crystal, space group, method, remark, energy of mixing from Ga2S3 and Ga2Te3 in the I41md structure [meV/atom]
Ga2TeS2, #109, DFT (PBEsol), doubtful: the cell and its end members may not have kept one structure, -37.88